{"formula": "CsAlF4 (cesium tetrafluoroaluminate)", "sg": "P4/mmm", "xc": "HSE06", "net magnetization [Bohr magnetons per atom]": 0.00}
{"formula": "CuTiBr6", "sg": "P-1", "xc": "r2SCAN+rVV10", "remark": "the magnetic order is undecided", "net magnetization [Bohr magnetons per atom]": 0.12}
{"formula": "KCr2RuO6", "sg": "C2221", "xc": "r2SCAN", "remark": "the magnetic order is undecided", "net magnetization [Bohr magnetons per atom]": 0.30}
{"formula": "LiSbSeS", "sg": "Cc", "xc": "HSE06", "net magnetization [Bohr magnetons per atom]": 0.00}